Formula & Symmetry & System & Theory & Remark & Substitutional energy [eV] \\
\hline
hexagonal AlNbZrC & P6_3mc & germanium on the aluminum site (Ge_{Al}), 1-in-8 replacement & r2SCAN+SOC & - & -0.25 \\
orthorhombic SnZn4Au3Ca2 & C222 & palladium on the gold site (Pd_{Au}) (8-fold site), 1-in-9 replacement & GAM & doubtful: it includes the strain energy of another functional's geometry & -0.59 \\
monoclinic Cu2B2S3Se & C2 & tellurium on the sulfur site (Te_{S}) (site 2 of 2), 1-in-12 replacement & DFT-LDA & doubtful: it includes the strain energy of another functional's geometry & 2.07 \\
orthorhombic Zn3Cd4S7 & Imm2 & antimony on the sulfur site (Sb_{S}) (site 4 of 7), 1-in-14 replacement & MACE-MPA-0 (machine-learned potential) & - & 2.28 \\